Computed values

Crystal	Space group	Case	Theory	Result
BaSrS2O8	P-3m1	La substituting for Sr, 16.7% La	r²SCAN	unit-cell edge length a 5.389 angstrom; cell parameter along the c axis 8.097 angstrom; mean dopant–neighbour distance over the 6 closest atoms 2.499 angstrom; relative change in volume per atom 0.014 %
monoclinic HfGeO4	C2/c, No. 15	Pb incorporated on the Hf sublattice (PbHf), substituted fraction x = 1/4	r²SCAN	unit-cell edge length a 6.888 angstrom; unit-cell parameter b 10.64 angstrom; cell parameter along the c axis 4.868 angstrom; mean dopant–neighbour distance over the 8 closest atoms 2.269 angstrom; relative change in volume per atom 2.378 %
Ge2AlTaO6	-	sheet	r²SCAN	unit-cell edge length a 4.964 angstrom; z_max − z_min of the atomic positions 4.121 angstrom
orthorhombic Zr2Sn	Pnma, No. 62	-	r²SCAN	unit-cell edge length a 6.001 angstrom; unit-cell parameter b 4.842 angstrom; cell parameter along the c axis 9.224 angstrom
monoclinic RbNaPtAs2	C2/c, No. 15	-	r²SCAN	unit-cell edge length a 6.628 angstrom; unit-cell parameter b 12.63 angstrom; cell parameter along the c axis 6.186 angstrom
rhombohedral TlCu2BiCl6	R-3, No. 148	Sn incorporated on the Bi sublattice (SnBi), substituted fraction x = 1/4	r²SCAN	unit-cell edge length a 6.903 angstrom; cell parameter along the c axis 21.42 angstrom; mean dopant–neighbour distance over the 6 closest atoms 2.729 angstrom; relative change in volume per atom -0.332 %
trigonal ordered Ta0.5Nb0.5WCo4	P3m1, No. 156	-	r²SCAN	unit-cell edge length a 4.673 angstrom; cell parameter along the c axis 7.633 angstrom
tetragonal KCuH2	I-42d, No. 122	Zn incorporated on the Cu sublattice (ZnCu), substituted fraction x = 1/8	r²SCAN	unit-cell edge length a 5.393 angstrom; cell parameter along the c axis 7.568 angstrom; mean dopant–neighbour distance over the 4 closest atoms 1.718 angstrom; relative change in volume per atom 3.204 %
cubic Gd2C3	I-43d, No. 220	Ba incorporated on the Gd sublattice (BaGd), dopant: Ba, 6.25%	GGA-PBEsol	unit-cell edge length a 8.302 angstrom; mean dopant–neighbour distance over the 9 closest atoms 2.868 angstrom; relative change in volume per atom 2.916 %
orthorhombic Y2CuO4	Cmce, No. 64	-	r²SCAN	unit-cell edge length a 11.75 angstrom; unit-cell parameter b 5.448 angstrom; cell parameter along the c axis 5.446 angstrom
tetragonal Mg5La4Y	P4/mmm, No. 123	-	r²SCAN	unit-cell edge length a 3.940 angstrom; cell parameter along the c axis 19.81 angstrom; ρ 4.136 g/cm^3; average nearest-neighbour interatomic distance 3.399 angstrom; shortest interatomic distance d_min 3.316 angstrom
monoclinic WP2	-	Ag incorporated on the W sublattice (AgW), substituted fraction x = 1/12	r²SCAN	unit-cell edge length a 8.538 angstrom; unit-cell parameter b 3.224 angstrom; cell parameter along the c axis 7.473 angstrom; mean dopant–neighbour distance over the 11 closest atoms 2.806 angstrom; relative change in volume per atom 1.689 %